First-principles data

sinoite (Si2N2O), Cr on the Si site (Cr(Si)), charge +1, spin 1/2, about C1 symmetry, nucleus: N with 1 Cr at 1.75 Å and 2 Si at 1.77 Å, 1.75 Å from the atom with the most spin | r2SCAN on HSE06 geometries | ¹⁴N quadrupole coupling constant e²qQ/h 0.41 MHz | spin-up minus spin-down electron count in the atom's Voronoi cell -0.067 electrons
wurtzite AlN in P63mc, Pd on Al's site, charge -1, spin 1, about Cs symmetry, nucleus: N with 3 Al at 1.81 to 1.85 Å and 1 Pd at 2.14 Å, 2.14 Å from the atom with the most spin, mean of 2 alike | r2SCAN on HSE06 geometries | ¹⁴N quadrupole coupling constant e²qQ/h 1.11 MHz | spin-up minus spin-down electron count in the atom's Voronoi cell 0.127 electrons
β-Si3N4, Pd on the Si site (Pd(Si)), charge -1, spin 3/2, about Cs symmetry, nucleus: N with 2 Si at 1.68 Å and 1 Pd at 1.95 Å, 1.95 Å from the atom with the most spin | r2SCAN on HSE06 geometries (remark: the ground state is unsure) | ¹⁴N quadrupole coupling constant e²qQ/h -1.33 MHz | spin-up minus spin-down electron count in the atom's Voronoi cell 0.378 electrons
h-BN in P6_3/mmc, B–H defect pair (B(N)–H(i)), at the measured lattice, charge 0, spin 1/2, about Cs symmetry, nucleus: N with 3 B at 1.43 to 1.46 Å, 2.66 Å from the atom with the most spin, mean of 2 alike | r2SCAN on HSE06 geometries | ¹⁴N quadrupole coupling constant e²qQ/h 0.41 MHz | spin-up minus spin-down electron count in the atom's Voronoi cell 0.021 electrons
GaN, Al–Li defect pair (Al(Ga)–Li(Ga)), charge -1, spin 1/2, about C1 symmetry, nucleus: N with 4 Ga at 1.95 to 1.96 Å, 2.99 Å from the atom with the most spin, the higher in isotropic coupling's size of 2 such | r2SCAN on HSE06 geometries | ¹⁴N quadrupole coupling constant e²qQ/h 0.22 MHz | spin-up minus spin-down electron count in the atom's Voronoi cell 0.047 electrons